| Compound | Space group | Functional | Formation energy [eV per atom] |
|---|---|---|---|
| K₂ErTmTe₄ | P2/m, monoclinic | r2SCAN+rVV10 | -1.63 |
| Rb₂LiVF₆ | Fm-3m, cubic | r2SCAN+U | -3.20 |